At the HSE06 level, a Bi atom occupying a Si lattice site in 3C-carborundum (F-43m, #216) shows a closest bismuth–carbon distance, charge state +1 of 2.13 Å and a Bi displacement from the ideal lattice site, charge state +1 of 0.00 Å.